DFT results

With HSE06 hybrid DFT, we obtain for TiCuAl2 (P4/mmm) a lowest optical phonon at the zone centre (negative if imaginary) of 158.8 cm⁻¹. Calculations on TaNb5AsSb5 (Imm2, orthorhombic) with MACE-MPA-0 (machine-learned potential) yield a lowest optical phonon at the zone centre (negative if imaginary) of 45.79 cm⁻¹. Calculations on YHfNi4Ga2 (P-6m2, hexagonal) with HISS+SOC yield a calculated band gap of 0.0 eV. Calculations on La2SnPbO2 (P4mm, tetragonal) with r2SCAN+rVV10 yield a volume of 23 Å³ per atom. With HSE06 hybrid DFT, we obtain for L12-ordered CoPt3 (ε_biax = -3% in the (001) plane) a lowest optical phonon at the zone centre (negative if imaginary) of 106.6 cm⁻¹. With r2SCAN+D3(BJ), we obtain for BiSbS2F2 (Pmn2_1, orthorhombic) a hole mass (harmonic mean over directions) of 0.734 m_e and a highest zone-centre vibration of the computed cell of 351.4 cm⁻¹. Calculations on Nb6Cd3Ag (Amm2) with r2SCAN meta-GGA yield a volume of 19 Å³ per atom. Calculations on Hf2RhPt3 (P4mm, tetragonal) with MACE-MPA-0 (machine-learned potential) (remark: without LO-TO splitting) yield a top optical phonon of 151 cm⁻¹.